## Ga$_{6}$AlP$_{2}$As$_{5}$ in R3m, +2% uniaxial deformation along [0001], cell otherwise fixed
GFN1-xTB (tight binding) results
strain energy: 3.253 meV atom⁻¹
uniaxial stress (tension positive): 2.197 GPa

## GeBiSbTe4, two-dimensional (2D) nanosheet, in-plane strain: +4.8%, biaxial
DFT (PBE) results
strain energy: 29.29 meV atom⁻¹
average in-plane stress (tensile positive): 3.900 N/m